First-principles data

4H-silicon carbide [P6$_{3}$mc, hexagonal], O$_{i}$–C$_{i}$ center, ground-state configuration in each charge state by HSE06 (remark: not checked against measurements) -> lowest principal elastic dipole moment at charge +1 and E$_{F}$ = E$_{v}$ (positive sign: defect expands the lattice) 10.6 eV, middle principal elastic dipole moment at charge +1, Fermi level at VBM (sign convention: positive expands the crystal) 16.4 eV, largest principal value of the elastic dipole tensor in charge state +1 with the Fermi level at the VBM (positive for lattice expansion) 52.4 eV